Calculated properties

1. α-cristobalite SiO2(101) slab bearing 4.9 single silanols (≡Si-OH) per square nanometer of surface, band of the rock of CH3 bonded to Si (mixed with the antisymmetric Si-C stretch of CH3 bonded to Si; the 3rd highest in wavenumber of 3 such; 2 modes per cell) at the reacting site before the step O-SiMe3* + AlMe3 → O-AlMe2* + SiMe4 (earlier: SiMe3(NMe2) binds at O-H and loses NMe2 as HNMe2), 1.6 nm² supercell: PBEsol (remark: not checked against measurements; less sure, as it couples to atoms that were held) surface-normal component of the infrared intensity per cell 0.1 km/mol
2. clean RuAl(110) surface, ordered monolayer of the thiol C4H10S (R-SH → RS* + ½ H2, R = butyl), coverage 3.19 molecules nm⁻², 2 per surface cell: optB88-vdW on rev-vdW-DF2 geometries (remark: not checked against measurements; r2SCAN+rVV10's magnetism here may be an artefact; noisy by about 0.05 eV) surface work function prior to functionalisation 4.92 eV
3. beta-Si3N4 (space group P63/m), Ce on Si's site: r2SCAN with HSE06 band edges (remark: less sure for a partly filled d or f shell; the host's gap may be too narrow; not checked against measurements) (-1/-2) level relative to the valence band maximum 5.08 eV, (-1/-2) level's depth below the conduction band minimum 0.69 eV
4. monoclinic ZrO2, Mg–Si complex (Mg_Zr–Si_Zr), charge -2, C1 symmetry, atom: the defect's Si, with 4 O and 1 Mg as neighbours: r2SCAN (remark: the structure may be metastable in r2SCAN) maximum eigenvalue of the atom's 3×3 on-site Hessian block (all other atoms frozen) 43.8 eV/Å², intermediate principal value of the onsite force-constant tensor Φ_ii (all other atoms clamped) 41.9 eV/Å², on-site force constant along the softest direction (all other atoms fixed) 28.2 eV/Å²
5. Ta (space group Im-3m, No. 229), tungsten atoms randomly occupying tantalum lattice sites, concentration of 12.0 per 100 host sites: PBEsol electronic density of states at the Fermi energy, N(E_F) 1.1 states/(eV atom)
6. α-As2Se3, Sc substituting for As (Sc_As), occupying 4e with 3 Se neighbours at an average 2.42 Å: r2SCAN+rVV10 number of unpaired electrons in the +2 charge state 0.0, number of unpaired electrons in the 0 charge state 0.0, number of unpaired electrons in the -1 charge state 1, Sc site-projected magnetic moment inside the PAW augmentation sphere, defect charge -1 0.03 Bohr magnetons
7. N2H4 adsorbed on fluorinated β-Ga2O3(010), with 2.9 terminal F and 8.7 bridging F per nm², coverage 0.73 per nm², intact: ωB97M-V//r2SCAN+rVV10 (remark: not checked against measurements; the surface is metastable, as it has a lower form; a bond of the surface opens) E_ad (negative values indicate attraction to the surface) -2.20 eV
8. [Pt(C2O4)(OH)(H2O)]⁻ anion in water, square planar, singlet, ligand bound by 2 carboxyl O; ligand, in any protonation state: oxalate: ωB97M-V/SMD//B3LYP-D4 with no outer waters energy of the highest occupied molecular orbital -8.909 eV, ε_LUMO (orbital may be diffuse) 0.713 eV, ΔE_solv (continuum model) -304.5 kJ/mol, μ about the COM 15.45 D